DFT-PBEsol run on monoclinic HfO2 [P21/c, #14], Mn interstitial migration, path: the lowest for long-range travel within one plane, charge +3 (remark: not checked against measurements) finished: diffusion energy barrier = 2.96 eV
DFT (r2SCAN) run on TiAl3 [I4/mmm, #139], Na diffusion by exchange with a vacancy, occupying the Al lattice site, associated with a missing Al atom (remark: not checked against measurements; an upper bound; activation energies built on it missed their lab check) finished: activation energy for migration within the (001) plane = 1.16 eV, upper-bound activation energy for migration in three dimensions = 1.64 eV, highest transition-state energy among the impurity hops, referenced to the ground-state impurity–vacancy complex = 0.18 eV
RPBE run on diffusion of the Al vacancy in bulk NiAl (remark: the same calculation in r2SCAN missed its lab check) finished: energy barrier for migration = 1.65 eV
DFT-PBEsol run on adsorbed atomic Li on Al/Li-terminated Al3Li(110) (L1_2 structure), lowest-energy surface reconstruction found within the (1×1) cell (remark: the same calculation in r2SCAN missed its lab check on pure metals' adatoms; this form of the face wouldn't be stable in equilibrium) finished: hopping barrier along [001] = 0.50 eV, migration energy perpendicular to [001] = 0.50 eV